Relaxed structures from a DFT study of a vacancy of O at the 180° domain wall on (100) in polar orthorhombic (Pca21) HfO2

They can include metastable forms and reference structures, such as a clean host or a free molecule. Learned potentials proposed many of the starting structures, and made any amorphous part.

The defect with the wall at one place (Hf64O127, charge +1, net moment 1 μB), relaxed in r2SCAN+rVV10:
191
Lattice="5.0433 5.0175 0 -5.0433 5.0175 0 0.0001 -0.3324 41.897" pbc="T T T"
O -1.274 3.876 0.117
O 3.769 3.876 0.117
O -3.834 6.061 0.499
O 1.209 6.061 0.499
Hf -0.205 2.396 1.14
Hf -0.205 7.413 1.14
Hf -2.684 4.713 1.476
Hf 2.36 4.713 1.476
O -1.02 5.801 2.099
O 4.023 5.801 2.099
O 1.085 3.346 2.496
O 1.084 8.364 2.496
O -1.446 3.372 2.728
O -1.446 8.39 2.728
O -3.468 5.724 3.207
O 1.576 5.724 3.207
Hf -0.191 4.724 3.758
Hf -0.191 9.742 3.758
Hf 2.343 2.361 4.09
Hf 2.343 7.378 4.09
O -0.906 1.371 4.663
O -0.906 6.389 4.663
O 1.082 3.724 5.136
O 1.082 8.742 5.136
O -1.438 3.731 5.339
O 3.605 3.731 5.339
O -3.407 6.386 5.853
O 1.636 6.386 5.853
Hf -0.18 2.358 6.377
Hf -0.18 7.376 6.377
Hf -2.697 4.694 6.709
Hf 2.346 4.694 6.709
O -0.874 5.675 7.26
O 4.17 5.675 7.259
O 1.093 3.321 7.771
O 1.094 8.339 7.771
O -1.431 3.315 7.954
O -1.431 8.332 7.954
O -3.391 5.666 8.486
O 1.652 5.666 8.486
Hf -0.169 4.678 8.988
Hf -0.169 9.695 8.988
Hf 2.354 2.345 9.327
Hf 2.354 7.362 9.327
O -0.866 1.352 9.873
O -0.866 6.37 9.873
O 1.093 3.699 10.398
O 1.093 8.716 10.396
O -1.425 3.705 10.572
O 3.618 3.705 10.573
O -3.378 6.366 11.11
O 1.666 6.366 11.109
Hf -0.166 2.322 11.602
Hf -0.165 7.339 11.602
Hf -2.688 4.66 11.942
Hf 2.355 4.66 11.942
O -0.853 5.637 12.493
O 4.188 5.638 12.493
O 1.1 3.284 13.019
O 1.101 8.301 13.015
O -1.423 3.275 13.189
O -1.422 8.296 13.19
O -3.376 5.629 13.732
O 1.668 5.624 13.735
Hf -0.16 4.641 14.218
Hf -0.158 9.658 14.215
Hf 2.361 2.317 14.555
Hf 2.362 7.326 14.558
O -0.855 1.312 15.117
O -0.858 6.335 15.112
O 1.1 3.666 15.645
O 1.101 8.677 15.628
O -1.415 3.668 15.803
O 3.622 3.673 15.819
O -3.372 6.337 16.347
O 1.68 6.328 16.367
Hf -0.155 2.282 16.828
Hf -0.16 7.301 16.834
Hf -2.68 4.635 17.156
Hf 2.364 4.617 17.19
O -0.848 5.608 17.74
O 4.184 5.61 17.761
O 1.113 8.276 18.224
O 1.109 3.243 18.271
O -1.406 3.252 18.403
O -1.409 8.257 18.441
O -3.372 5.568 18.965
O 1.657 5.593 19.027
Hf -0.16 4.617 19.477
Hf -0.145 9.597 19.471
Hf 2.41 7.317 19.711
Hf 2.349 2.269 19.797
O -0.929 1.233 20.366
O -0.867 6.28 20.38
O 1.097 3.647 20.898
O 1.094 8.461 20.861
O -1.432 3.609 21.035
O 3.615 3.609 21.061
O -3.462 6.235 21.501
Hf -0.204 2.212 22.097
Hf -0.248 7.258 22.134
Hf -2.727 4.575 22.42
Hf 2.332 4.515 22.462
O -0.984 5.577 22.983
O 4.061 5.581 22.982
O 1.056 8.23 23.44
O 1.069 3.19 23.475
O -1.456 3.198 23.674
O -1.472 8.217 23.671
O 1.446 5.686 23.937
O -3.565 5.627 24.061
Hf -0.175 4.539 24.716
Hf -0.158 9.567 24.731
Hf 2.306 7.23 25.04
Hf 2.296 2.193 25.072
O -1.351 5.847 25.676
O 3.667 5.84 25.653
O -3.813 3.664 26.054
O 1.228 3.676 26.051
O -1.274 3.391 26.279
O -1.272 8.412 26.284
O 1.257 1.189 26.638
O 1.26 6.205 26.605
Hf -2.361 4.843 27.339
Hf 2.678 4.85 27.332
Hf 0.125 2.529 27.671
Hf 0.126 7.536 27.661
O -1.545 1.444 28.242
O -1.546 6.458 28.248
O -3.638 3.871 28.664
O 1.406 3.875 28.666
O -1.113 3.854 28.896
O 3.933 3.852 28.893
O 0.918 6.493 29.341
O 0.912 1.482 29.351
Hf -2.355 2.479 29.953
Hf 2.691 2.481 29.953
Hf -4.885 4.842 30.284
Hf 0.16 4.843 30.287
O -1.64 5.82 30.817
O 3.401 5.818 30.814
O -3.627 3.456 31.297
O 1.417 3.457 31.3
O -1.099 3.458 31.505
O -1.099 8.476 31.505
O 0.879 0.797 32.002
O 0.881 5.817 32.001
Hf -2.358 4.807 32.571
Hf 2.686 4.806 32.571
Hf 0.16 2.473 32.904
Hf 0.16 7.491 32.905
O -1.648 1.479 33.417
O -1.648 6.496 33.418
O -3.622 3.833 33.931
O 1.421 3.833 33.931
O -1.103 3.828 34.128
O 3.941 3.828 34.128
O 0.874 1.469 34.628
O 0.874 6.487 34.628
Hf -2.353 2.455 35.189
Hf 2.689 2.455 35.189
Hf -4.872 4.793 35.519
Hf 0.171 4.793 35.519
O -1.64 5.784 36.045
O 3.404 5.784 36.044
O -3.615 3.421 36.551
O 1.429 3.421 36.552
O -1.09 3.427 36.761
O -1.09 8.445 36.761
O 0.901 0.764 37.229
O 0.901 5.782 37.229
Hf -2.351 4.79 37.808
Hf 2.692 4.79 37.807
Hf 0.182 2.426 38.139
Hf 0.182 7.443 38.138
O -1.582 1.426 38.689
O -1.583 6.443 38.689
O -3.606 3.777 39.165
O 1.437 3.777 39.165
O -1.093 3.804 39.4
O 3.95 3.804 39.4
O 1.013 1.347 39.794
O 1.013 6.365 39.794
Hf -2.368 2.438 40.422
Hf 2.675 2.438 40.422
Hf -4.847 4.755 40.758
Hf 0.196 4.755 40.758
O -1.217 1.089 41.395
O -1.217 6.107 41.395
O 1.265 3.274 41.778
O 1.265 8.291 41.778

The defect with the wall at one place (Hf64O127, charge +1, net moment 1 μB), relaxed in r2SCAN+rVV10:
191
Lattice="5.0433 5.0175 0 -5.0433 5.0175 0 0.0001 -0.3324 41.897" pbc="T T T"
O -1.275 3.883 0.12
O 3.768 3.883 0.12
O -3.835 6.078 0.487
O 1.208 6.078 0.487
Hf -0.188 2.428 1.143
Hf -0.188 7.445 1.143
Hf -2.671 4.755 1.471
Hf 2.372 4.755 1.471
O -1.017 5.85 2.099
O 4.026 5.849 2.099
O 1.09 3.41 2.495
O 1.09 8.427 2.495
O -1.434 3.429 2.732
O -1.434 8.447 2.733
O -3.46 5.797 3.199
O 1.583 5.797 3.199
Hf -0.188 4.803 3.758
Hf 4.856 4.804 3.758
Hf 2.346 2.437 4.089
Hf 2.346 7.455 4.089
O -0.897 1.46 4.662
O -0.897 6.478 4.662
O 1.09 3.821 5.133
O 1.09 8.838 5.133
O -1.435 3.829 5.338
O 3.608 3.829 5.338
O -3.408 6.49 5.852
O 1.635 6.49 5.852
Hf -0.173 2.475 6.375
Hf -0.173 7.493 6.375
Hf -2.69 4.806 6.707
Hf 2.353 4.805 6.708
O -0.876 5.802 7.257
O 4.167 5.802 7.257
O 1.093 3.454 7.771
O 1.093 8.472 7.77
O -1.426 3.448 7.954
O -1.426 8.466 7.954
O -3.385 5.808 8.483
O 1.658 5.807 8.483
Hf -0.169 4.832 8.986
Hf 4.874 4.832 8.986
Hf 2.353 2.492 9.326
Hf 2.353 7.51 9.325
O -0.86 1.515 9.873
O -0.86 6.532 9.872
O -3.946 3.868 10.393
O 1.097 3.869 10.395
O -1.427 3.875 10.568
O 3.616 3.875 10.569
O -3.381 6.544 11.109
O 1.662 6.544 11.109
Hf -0.164 2.512 11.6
Hf -0.163 7.529 11.6
Hf -2.686 4.842 11.94
Hf 2.357 4.843 11.939
O -0.861 0.819 12.489
O -0.86 5.835 12.489
O 1.094 3.491 13.019
O 1.095 8.507 13.015
O -1.424 3.481 13.187
O -1.423 8.501 13.188
O -3.374 5.842 13.729
O 1.67 5.838 13.732
Hf -0.165 4.868 14.215
Hf 4.88 4.868 14.212
Hf 2.355 2.537 14.553
Hf 2.356 7.546 14.556
O -0.851 1.55 15.114
O -0.855 6.571 15.109
O -3.943 3.903 15.625
O 1.099 3.909 15.642
O -1.422 3.913 15.797
O 3.615 3.918 15.811
O 1.665 1.572 16.349
O 1.674 6.58 16.366
Hf -0.159 2.546 16.825
Hf -0.162 7.565 16.829
Hf -2.682 4.889 17.153
Hf 2.361 4.871 17.185
O -0.855 5.876 17.73
O -0.865 0.86 17.751
O 1.102 8.555 18.225
O 1.097 3.523 18.271
O -1.413 3.529 18.397
O 3.627 3.517 18.431
O -3.368 5.851 18.973
O 1.661 5.879 19.024
Hf -0.171 4.924 19.471
Hf 4.887 4.882 19.462
Hf -2.641 2.591 19.713
Hf 2.34 2.564 19.796
O -0.908 1.559 20.352
O -0.857 6.607 20.364
O -3.951 3.766 20.863
O 1.09 3.971 20.899
O -1.442 3.934 21.016
O 3.602 3.945 21.038
O 1.597 1.562 21.53
Hf -0.205 2.571 22.09
Hf -0.259 7.625 22.125
Hf -2.72 4.898 22.413
Hf 2.325 4.85 22.453
O -0.929 5.906 22.937
O -0.945 0.897 22.953
O 1.047 8.572 23.446
O 1.059 3.537 23.484
O 3.561 3.571 23.649
O -1.464 3.568 23.653
O 1.551 5.984 24.008
O -3.449 5.915 24.123
Hf -0.216 4.948 24.71
Hf 4.846 4.965 24.727
Hf -2.743 2.59 25.041
Hf 2.291 2.564 25.07
O -0.978 1.595 25.58
O -0.97 6.612 25.575
O -3.982 3.957 26.057
O 1.06 3.969 26.055
O -1.464 3.981 26.284
O 3.585 3.973 26.286
O 1.469 6.535 26.642
O 1.454 1.526 26.678
Hf -0.184 2.649 27.339
Hf -0.171 7.651 27.333
Hf -2.739 4.959 27.672
Hf 2.31 4.959 27.665
O -1.348 1.319 28.281
O -1.349 6.334 28.278
O 1.224 3.498 28.666
O 1.226 8.511 28.664
O -1.277 3.775 28.905
O 3.77 3.772 28.903
O -3.757 5.963 29.268
O 1.28 5.969 29.254
Hf -2.358 2.313 29.953
Hf -2.356 7.332 29.953
Hf 0.134 4.641 30.283
Hf 0.131 9.656 30.283
O -1.525 5.732 30.875
O 3.514 5.729 30.872
O 1.413 3.291 31.281
O 1.413 8.308 31.281
O -1.105 3.316 31.52
O -1.105 8.333 31.522
O -4.118 5.683 31.972
O 0.929 5.686 31.968
Hf -2.348 4.687 32.57
Hf 2.696 4.686 32.571
Hf 0.165 2.319 32.9
Hf 0.165 7.336 32.901
O -1.628 6.357 33.446
O 3.415 6.358 33.445
O -3.622 3.705 33.915
O 1.421 3.706 33.915
O -1.096 3.705 34.134
O 3.947 3.704 34.135
O 0.895 1.346 34.618
O 0.895 6.363 34.617
Hf -2.354 2.36 35.192
Hf -2.354 7.378 35.192
Hf -4.876 4.692 35.518
Hf 0.167 4.691 35.518
O -1.627 5.701 36.054
O 3.416 5.701 36.053
O -3.616 3.342 36.547
O 1.427 3.342 36.547
O -1.098 3.348 36.767
O -1.098 8.365 36.768
O 0.9 0.695 37.226
O 0.9 5.713 37.225
Hf -2.351 4.731 37.81
Hf 2.692 4.731 37.81
Hf 0.181 2.361 38.138
Hf 0.181 7.379 38.138
O -1.585 1.368 38.7
O -1.585 6.385 38.7
O -3.616 3.734 39.159
O 1.427 3.734 39.159
O -1.097 3.757 39.403
O 3.947 3.757 39.403
O 1.014 1.313 39.793
O 1.014 6.331 39.793
Hf -2.378 2.412 40.427
Hf 2.665 2.412 40.427
Hf -4.862 4.739 40.754
Hf 0.181 4.739 40.754
O -1.212 1.09 41.407
O -1.212 6.108 41.407
O 1.268 3.284 41.775
O 1.268 8.301 41.775
